First-principles data

According to r2SCAN, Al3B2As5 (space group I-4m2, no. 119) has a unit-cell parameter a of 3.728 Å and a unit-cell parameter c of 27.31 Å.
According to r2SCAN+SOC, YZr5Zn6 (space group Immm, no. 71) has a density of electronic states g(E) within roughly 0.4 eV on either side of the Fermi level of 0.633 states/eV per atom.